First-principles data

According to ωB97M-V with measured sublimation enthalpies and rev-vdW-DF2's formation energy of the solid, the reaction 5 Ti(CH3CH(CH3)O)4(g) + 12 SiHCl3(g) → Ti5Si3(s) + 9 SiCl4(g) + 20 CH3C(CH3)O(g) + 16 H2(g) (remark: this method missed its lab check) has a ΔH_r at 298 K of 23.81 eV.
According to rev-vdW-DF2//r2SCAN+rVV10, the etch step (*O)3Si(OH) + HF(g) + NH3(g) → (*O)2SiF(OH) + *OH + NH3(g) (HF breaking the Si-O back bond, with NH3 as the proton's relay) on silanol-terminated alpha-cristobalite SiO2 (101) surface, 4.9 OH nm⁻², all single silanols (periodic surface cell, 1.63 nm² in area) (remark: not checked against measurements) has a net reaction energy including product desorption, relative to the separated reactants of 0.10 eV and a most favorable ΔE_r among the sites examined, with reactants and products both at infinite separation of -0.42 eV.
At the BEEF-vdW on rev-vdW-DF2 geometries level, an ordered monolayer of the carboxylic acid C7H5F9O2 (R-COOH → RCOO* + ½ H2, R = 1H,1H,2H,2H-perfluorohexyl) on bare Pt(111) (3.75 molecules per nm², 1 per cell) (remark: this kind of calculation missed its lab check; such changes were mostly too negative) shows a coating-induced work function change of 0.22 eV.
According to DD-PBE0 on HSE06 geometries, a pair made of Be on the B site and Al on the B site in h-BN in P63/mmc, no. 194 (at the measured lattice, charge +1, spin 1, about C1 symmetry, nucleus: N with 2 B at 1.44 to 1.45 Å and 1 Be at 1.58 Å, 2.73 Å from the atom with the most spin) has an isotropic hyperfine parameter A_iso of ¹⁴N of 6.90 MHz, an axial part b of the ¹⁴N hyperfine interaction (A∥ = a_iso + 2b) of 11.4 MHz, a quadrupolar coupling constant C_Q for nitrogen-14 of 4.08 MHz and a Voronoi atomic spin population ρ of 0.458 electrons.
At the PBEsol on HSE06 geometries level, As on Ga's site next to B on Ga's site in zinc-blende GaAs in F-43m (charge +1, spin 1/2, about Cs symmetry, nucleus: Ga with 4 As at 2.45 to 2.49 Å, 5.72 Å from the atom with the most spin) (remark: the isotropic part lacks core polarization) shows an isotropic hyperfine parameter a(⁶⁹Ga) of 119 MHz and a dipolar hyperfine coupling T(⁶⁹Ga) (A∥ = A_iso + 2T) of 4.89 MHz.
According to PBEsol, a perovskite SrZrO3 supercell of 8 formula units with 1 Sr replaced by Bi and another 1 by Li (stress-free Pm cell, most stable ordering found, pseudocubic frame with a ≤ b ≤ c, single-domain state at 0 K, strain held fixed) (remark: the same calculation in r2SCAN+rVV10 missed its lab check; the cell is polar, so this may be a frozen ferroelectric's response) has a static relative permittivity ε_r (lowest principal value) of 35.9, a median eigenvalue of the static permittivity tensor ε_s of 38.1 and a maximum static dielectric eigenvalue ε_max of 49.8.
According to HSE06 ΔSCF, an O atom (bonded to 1 Zn at 2.06 Å and 3 In at 2.12 to 2.18 Å; 5.3 Å from the defect's centre; 4.7 Å into the amorphous InGaZnO4 from the other interface) at an O vacancy (charge +2; 6.3 Å into the amorphous InGaZnO4 from the interface) in a stack of non-crystalline HfO2 layer over a non-crystalline InGaZnO4 underlayer (remark: atoms' shifts narrowly missed their lab check; one small model of the interface; includes a wider rearrangement of the stack; atoms move off their sites) has an O 1s core-level shift with respect to the mean binding energy in the interior of a-InGaZnO4 without the defect of 0.34 eV.
At the HSE06 level, Rh on the Ti site in rutile TiO2 (charge q = +1, electron spin 1, symmetry ≈ Cs) shows a total spin-up minus spin-down population of the O atoms of 0.94 electrons, a total spin-up minus spin-down population of the Rh atoms of 1.10 electrons and a total spin-up minus spin-down population of the Ti atoms of -0.04 electrons.
According to r2SCAN+rVV10 on rev-vdW-DF2 geometries, an ordered monolayer of the amine C6H7N (R-NH2 → RNH2*, R = phenyl) on clean Ta(110) single-crystal surface (molecular coverage 5.21 nm⁻², 2 per periodic cell) (remark: this kind of calculation missed its lab check; such changes were mostly too negative; not every molecule is bonded to the surface) has a coating-induced work function change of -1.54 eV.
At the DD-PBE0 on HSE06 geometries level, a pair made of vanadium on the Si site and S on the C site in 4H-SiC in P63mc, no. 186 (4H polytype, charge +1, spin 1, on the quasi-cubic site of C and the quasi-cubic site of Si, about C3v symmetry, nucleus: Si with 4 C at 1.84 to 1.90 Å, 3.16 Å from the atom with the most spin, mean of 6 alike) shows a Voronoi atomic spin population ρ of 0.006 electrons.
According to r²SCAN, a pair made of an interstitial Fe atom and substitutional Ga in Si (net spin moment: 4 μB for charge +1, 3 μB for charge 0) (remark: this method missed its lab check) has a (1+/0) thermodynamic transition level above the valence band edge of 0.02 eV and a (1+/0) thermodynamic transition level below the conduction band edge of 0.75 eV.
According to TASK, a silicon monovacancy near the interface of Si3N4 with the (111) face of silicon (site bonded to 1 N + 3 Si, 0.7 Å into Si from interface 1) (remark: one site in one model; a nearby site is lower; a lower state of another sort isn't counted; the same calculation in HSE06 missed its lab check) has an effective U for charge state -1 of 0.53 eV.